With r²SCAN, we obtain for ordered Cd0.5Zn0.5In2O4 [F-43m] (-0.75% uniaxial strain parallel to [001]) a mean atomic volume of 13.4 Å^3/atom.

Calculations on Au3Cu3Sn2 [Amm2] (-1.5% uniaxial strain parallel to [010]) with r²SCAN yield a mean atomic volume of 17.0 Å^3/atom.